DFT results

Zr3S2Se4 in P-3m1, -1% biaxial strain in the (0001) plane
functional: rVV10+SOC
remark: without LO-TO splitting
highest optical phonon frequency at Γ: 313 1/cm

rocksalt indium nitride, -2.4% biaxial strain in the (110) plane, other dimensions held
functional: LDA
strain-induced change in total energy: 22.98 meV/atom
average in-plane stress (tensile positive): -12.76 GPa